- α-cristobalite SiO2(101) with 4.9 single silanols per nm², band of the Hf-Cl stretch of Cl bonded to Hf (mixed with the Hf-O stretch of OH bonded to Hf and Si; the lower in wavenumber of 2 such; one mode per cell) at the reacting site after the step O-HfCl3* + MeOH → O-HfCl2(OMe)* + HCl (earlier: HfCl4 binds at O-H and loses Cl as HCl), 1.6 nm² cell: r2SCAN+rVV10 (remark: not checked against measurements; the product may have lower forms; less sure, as it couples to atoms that were held) surface-normal component of the infrared intensity per cell 6.0 km/mol